Calculated properties

[DFT (PBEsol)] ordered Sr3Sn0.5Si0.5O (space group Fm-3m, no. 225): arithmetic mean of the Voigt and Reuss shear moduli = 40.30 GPa, E_Hill = 95.50 GPa, max. Γ phonon freq. (computed cell) = 343.2 1/cm, Poisson's ratio (Hill) = 0.185, longitudinal sound velocity vl (polycrystalline) = 4.776 km s⁻¹, aggregate shear-wave velocity VS = 2.970 km s⁻¹